Calculated properties

Formula; Symmetry; Theory; Result
AlVO(BO3); Pnma, #62; r²SCAN+DMFT at 600 K; minimum of the magnetic-ion character at the VBM and at the CBM (DMFT, 0 if gapless or if the gap is set by a wide band) 20 %
WCoNi2; Pmmn; DFT-r2SCAN; "G-modulus 100 GPa; Young modulus 265 GPa"
Ti8AlC4; I4/m, #87; DFT-r2SCAN; formation energy -0.74 eV per atom
SrHgSb2O7; P4122; G0W0@r²SCAN; calculated difference between the direct and fundamental G0W0 band gaps without excitonic effects 0.36 eV